DFT results

r²SCAN predicts that δ-tantalum(III) nitride (remark: without LO-TO splitting) has a highest Γ-point phonon frequency of 382 1/cm.

GGA-PBEsol gives Nb4Re (I4/m, No. 87) an average volume per atom of 16.7 Å3/atom.

r²SCAN gives Pb3Zn4S5Se2 (R3m, No. 160) a calculated density of 5.529 g cm⁻³, a mean NN distance of 2.494 angstrom, an a of 3.925 angstrom, a lattice parameter c of 81.13 angstrom and a ⟨d_NN⟩ (Pb site, 4-fold coordination) of 2.908 angstrom.

r²SCAN predicts that Ni3Sn4 (C2/m, No. 12) (-2.4% uniaxial strain along [100]) (remark: doubtful: the average over energy may be far from the value at the Fermi level itself, and can even change the other way) has a N(E) within ~0.2 eV of E_F of 0.387 states/eV per atom.

r²SCAN+rVV10 gives In2O3 (Cmc21) (remark: doubtful) a hole conductivity effective mass (directional harmonic mean) of 1.919 m_0.

r²SCAN predicts that Pb7SnSe8 (Fm-3m) has an average volume per atom of 29.2 Å3/atom.

r²SCAN+rVV10 gives TiSn3S7Te (P3m1) an a of 3.653 angstrom, a lattice parameter c of 24.14 angstrom, a calculated density of 4.498 g cm⁻³, a mean NN distance of 2.574 angstrom, a smallest first-neighbour distance of tellurium of 2.894 angstrom and a distance from tellurium to the furthest atom in its first coordination sphere of 2.894 angstrom.

MS-B86bl gives ordered NbSe0.5S0.5 (Cm, No. 8) (+2% biaxial strain in the (001) plane) a N(E) within ~0.4 eV of E_F of 0.663 states/eV per atom.